{"compound": "a shorted capacitor of tetragonal (P4mm) PbTiO3 (001) between SrO-ended SrRuO3(001) electrodes", "system": "17 cation planes thick, ending in TiO2, cubic perovskite SrRuO3 strained to fit the film, abrupt single-domain model, with Hf in place of all the outermost cations at its top interface, polarized away from the top interface, planes counted from the interface that the polarization points away from", "method": "r2SCAN+rVV10", "remark": "not checked against measurements", "plane-resolved DOS at E = E_F in cation plane no. 13 [per eV per cation]": 0.056, "plane-resolved DOS at E = E_F in cation plane no. 14 [per eV per cation]": 0.0022, "plane-resolved DOS at E = E_F in cation plane no. 15 [per eV per cation]": 0.29, "plane-resolved DOS at E = E_F in cation plane no. 16 [per eV per cation]": 0.0037, "plane-resolved DOS at E = E_F in cation plane no. 17 [per eV per cation]": 0.18}
{"compound": "tetragonal P4mm BaTiO3(001) ferroelectric capacitor with Pt(001) electrodes under short-circuit boundary conditions", "system": "16 cation planes thick, ending in TiO2 below and BaO above, fcc Pt strained to fit the film, abrupt single-domain model, polarized toward the top interface, planes counted from the interface that the polarization points away from", "method": "r2SCAN+rVV10", "remark": "not checked against measurements", "plane-resolved DOS at E = E_F in cation plane no. 13 [per eV per cation]": 0.00060, "plane-resolved DOS at E = E_F in cation plane no. 14 [per eV per cation]": 0.00013, "plane-resolved DOS at E = E_F in cation plane no. 15 [per eV per cation]": 0.0098, "plane-resolved DOS at E = E_F in cation plane no. 16 [per eV per cation]": 0.015}
{"compound": "a shorted capacitor of tetragonal (P4mm) PbTiO3 (001) between Pt(001) electrodes", "system": "16 cation planes thick, ending in TiO2 below and PbO above, fcc Pt strained to fit the film, abrupt single-domain model, polarized toward the top interface, planes counted from the interface that the polarization points away from", "method": "r2SCAN+rVV10", "remark": "not checked against measurements", "plane-resolved DOS at E = E_F in cation plane no. 13 [per eV per cation]": 0.00057, "plane-resolved DOS at E = E_F in cation plane no. 14 [per eV per cation]": 0.0033, "plane-resolved DOS at E = E_F in cation plane no. 15 [per eV per cation]": 0.014, "plane-resolved DOS at E = E_F in cation plane no. 16 [per eV per cation]": 0.082}
{"compound": "a shorted capacitor of tetragonal (P4mm) BaTiO3 (001) between RuO2-ended SrRuO3(001) electrodes", "system": "17 cation planes thick, ending in BaO, cubic perovskite SrRuO3 strained to fit the film, abrupt single-domain model, with Sr in place of all the outermost cations at its top interface, polarized away from the top interface, planes counted from the interface that the polarization points away from", "method": "r2SCAN+rVV10", "remark": "not checked against measurements", "plane-resolved DOS at E = E_F in cation plane no. 13 [per eV per cation]": 2e-05, "plane-resolved DOS at E = E_F in cation plane no. 14 [per eV per cation]": 0.0030, "plane-resolved DOS at E = E_F in cation plane no. 15 [per eV per cation]": 0.00086, "plane-resolved DOS at E = E_F in cation plane no. 16 [per eV per cation]": 0.047, "plane-resolved DOS at E = E_F in cation plane no. 17 [per eV per cation]": 0.024}
{"compound": "short-circuited capacitor of tetragonal P4mm BaTiO3(001) with Co-terminated CoAl(001) electrodes", "system": "17 cation-containing layers counted from one interface to the other in the polarization direction, BaO facing the electrodes, CoAl of CsCl type strained into registry with the film, atomically abrupt, monodomain", "method": "r2SCAN+rVV10", "remark": "not checked against measurements", "plane-resolved DOS at E = E_F in cation plane no. 13 [per eV per cation]": 0.00037, "plane-resolved DOS at E = E_F in cation plane no. 14 [per eV per cation]": 0.049, "plane-resolved DOS at E = E_F in cation plane no. 15 [per eV per cation]": 0.0023, "plane-resolved DOS at E = E_F in cation plane no. 16 [per eV per cation]": 0.25, "plane-resolved DOS at E = E_F in cation plane no. 17 [per eV per cation]": 0.047}